Simulation summary

Crystal & Symmetry & System & Functional & Remark & Result \\
\hline
4H-SiC & - & fluorine-phosphorus pair (F_i–P_C), 4H polytype, 0 charge state, C site with 4 Si neighbors at 1.88–1.90 Å & r2SCAN meta-GGA & - & net Bader charge of one silicon atom located 1.8 Å from the centre of the defect 2.69 e; mean Bader charge per atom for 2 Si atoms lying 2.2 Å from the defect center 2.66 e; mean Bader charge per atom for 4 C atoms lying 2.6 Å from the defect center -2.68 e; mean Bader charge per atom for 2 Si atoms lying 2.7 Å from the defect center 2.76 e; net Bader charge of one silicon atom located 3.0 Å from the centre of the defect 2.71 e; net Bader charge of one silicon atom located 3.2 Å from the centre of the defect 2.68 e \\
α-quartz SiO2 & P3_221 & fluorine-nitrogen pair (F_i–N_O), in the q = 0 charge state & r2SCAN meta-GGA & - & net Bader charge of one silicon atom located 2.0 Å from the centre of the defect 3.21 e; net Bader charge of one silicon atom located 2.1 Å from the centre of the defect 3.20 e; net Bader charge of one oxygen atom located 2.6 Å from the centre of the defect -1.61 e; mean Bader charge per atom for 2 O atoms lying 2.7 Å from the defect center -1.62 e; mean Bader charge per atom for 4 O atoms lying 3.1 Å from the defect center -1.61 e; mean Bader charge per atom for 3 O atoms lying 3.2 Å from the defect center -1.61 e \\
bare Si(100), with buckled dimers (p(2×2)) & - & surface Si atom (bonded to 3 Si, and to Cl of the adsorbate; 0.3 Å below the adsorbate-free surface's top heavy atom) beside reacted SiH2Cl2 (split into ClH2Si (on Si) and Cl (on Si)), coverage 0.85 per nm² & r²SCAN on r²SCAN+rVV10 geometries & other products may be lower & atoms-in-molecules (AIM) charge on Si in the ground state 0.66 e; Bader charge on Si in the core-hole state, including the charge of the hole -0.52 e \\
bare CoSi2(111) slab whose topmost trilayer is Si–Co–Si & - & surface Si atom (bonded to 3 Co and 2 Si, and to F of the adsorbate; 0.2 Å below the adsorbate-free surface's top heavy atom) beside reacted SF4 (split into FS (on Co and Si) and 3 × F (on Si)), adsorbate coverage of 0.91 per nm² & r²SCAN on r²SCAN+rVV10 geometries & other products may be lower & atoms-in-molecules (AIM) charge on Si in the ground state 1.14 e; Bader charge on Si in the core-hole state, including the charge of the hole 0.38 e \\
clean C54-TiSi2(001) & - & surface Si atom (bonded to H, 2 Si and 4 Ti; 0.1 Å above the adsorbate-free surface's top heavy atom) beside reacted SiH2(NHtBu)2 (split into C8H21N2Si (on Si and Ti) and H (on Si)), adsorbate coverage of 0.64 per nm² & r²SCAN on r²SCAN+rVV10 geometries & the thin slab distorts; the surface is metastable, as it has a lower form; other products may be lower & atoms-in-molecules (AIM) charge on Si in the ground state 0.12 e; Bader charge on Si in the core-hole state, including the charge of the hole -0.59 e \\
beta-Si3N4 & - & phosphorus-oxygen pair (P_Si–O_N), charge state -2, at the N site with 3 Si neighbors at 1.73 Å & r2SCAN meta-GGA & - & net Bader charge of one silicon atom located 3.2 Å from the centre of the defect 3.08 e; mean Bader charge per atom for 2 N atoms lying 3.2 Å from the defect center -2.31 e; net Bader charge of one nitrogen atom located 3.3 Å from the centre of the defect -2.31 e; net Bader charge of one silicon atom located 3.3 Å from the centre of the defect 3.07 e; net Bader charge of one nitrogen atom located 3.5 Å from the centre of the defect -2.31 e; net Bader charge of one nitrogen atom located 4.1 Å from the centre of the defect -2.32 e \\
bare (110)-oriented molybdenum surface & - & Si atom (in F3Si; bonded to 3 F, and to Mo of the surface) of reacted SiF4 (split into F3Si (on Mo) and F (on Mo)), adsorbate coverage of 0.89 per nm² & r²SCAN on r²SCAN+rVV10 geometries & other products may be lower & atoms-in-molecules (AIM) charge on Si in the ground state 1.98 e; Bader charge on Si in the core-hole state, including the charge of the hole 1.85 e; Bader electrons gained by the adsorbate upon core-hole creation (overestimates the charge transfer) 0.91 \\
NiSi(010) (clean surface, Pnma indexing, b = shortest axis) & - & surface Si atom (bonded to 4 Ni, and to O of the adsorbate; level with the adsorbate-free surface's top heavy atom) beside reacted N2O (split into N2 (on Ni) and O (on Si)), adsorbate coverage of 0.89 per nm² & r²SCAN on r²SCAN+rVV10 geometries & the thin slab distorts; the surface is metastable, as it has a lower form; other products may be lower & atoms-in-molecules (AIM) charge on Si in the ground state 1.14 e; Bader charge on Si in the core-hole state, including the charge of the hole 0.52 e \\
ZrN & Fm-3m & vacancy-mediated silicon diffusion, substitutional on the N site, paired with V_N & r2SCAN meta-GGA & - & silicon Bader net charge in the minimum-energy state -1.68 e; local magnetic moment on Si in the most stable configuration 0.0 μ_B; ΔV_rel (ground state) 13.7 Å3; nearest silicon-zirconium separation in the lowest-energy state 2.41 angstrom \\
MoN & Pnma & Si on N's site & r2SCAN meta-GGA & - & q_Bader(Si) -0.18 e; magnetic moment on the Si atom 0.0 μ_B; V_rel 10.9 Å3; shortest silicon-molybdenum distance 2.29 angstrom; shortest silicon-nitrogen distance 2.87 angstrom \\
InGaZnO4 (amorphous, bare surface) & - & Si atom (in C6H18N3Si; bonded to 3 N, and to O of the surface) of reacted SiH(NMe2)3 (split into C6H18N3Si (on O and Zn) and H (on Ga)), adsorbate coverage of 0.86 per nm² & r²SCAN on r²SCAN+rVV10 geometries & one small patch, and a learned potential made the glass; other products may be lower & atoms-in-molecules (AIM) charge on Si in the ground state 3.10 e; Bader charge on Si in the core-hole state, including the charge of the hole 3.09 e; Bader electrons gained by the adsorbate upon core-hole creation (overestimates the charge transfer) 0.27 \\
MoSi2 & I4/mmm & Si on Mo's site at the stacking fault on (110), with a shift of 1/4[1-11] & r2SCAN meta-GGA & - & QTAIM charge of Si in the site adjacent to the fault plane 0.03 e; shortest interatomic distance from Si at the site adjacent to the fault plane (closest site) 2.447 angstrom; net atomic charge of Si from Bader analysis, far from the fault 0.07 e; distance between Si and its closest neighboring atom, far from the fault 2.62 angstrom; V_rel (far from the fault) 2.3 Å3 \\
p(2×2)-O/Ir(111) (0.25 ML, fcc hollow) & - & Si atom (in SiH; bonded to H, and to O and 2 Ir of the surface) of reacted SiH2 (split into SiH (on Ir and O) and H (on Ir)), adsorbate coverage of 0.98 per nm² & r²SCAN on r²SCAN+rVV10 geometries & other products may be lower & atoms-in-molecules (AIM) charge on Si in the ground state 2.44 e; Bader charge on Si in the core-hole state, including the charge of the hole 1.49 e; Bader electrons gained by the adsorbate upon core-hole creation (overestimates the charge transfer) 1.63 \\
bare (110)-oriented tungsten surface & - & Si atom (in C3H9Si; bonded to 3 C, and to 3 W of the surface) of reacted SiMe3Cl (split into C3H9Si (on W) and Cl (on W)), adsorbate coverage of 0.88 per nm² & r²SCAN on r²SCAN+rVV10 geometries & other products may be lower & atoms-in-molecules (AIM) charge on Si in the ground state 1.76 e; Bader charge on Si in the core-hole state, including the charge of the hole 0.90 e; Bader electrons gained by the adsorbate upon core-hole creation (overestimates the charge transfer) 0.89 \\
Si2N2O & Cmc2_1 & hydrogen-fluorine pair (H_i–F_O), charge -2, atom: Si with 1 H at 1.56 Å, 1 F at 1.75 Å, 3 N at 1.90 to 1.97 Å and 1 Si at 2.36 Å, 1.0 Å from the defect & r2SCAN meta-GGA & - & QTAIM atomic charge of Si in the ground state 2.81 e; shift in the QTAIM atomic charge of Si from its value in the defect-free crystal -0.32 e \\
WSi2 & I4/mmm & in the C11b form & r2SCAN meta-GGA & - & Bader charge of Si (on the site beside 5 Si and 5 W) -0.04 e; Bader charge of W (on the site beside 10 Si) 0.08 e \\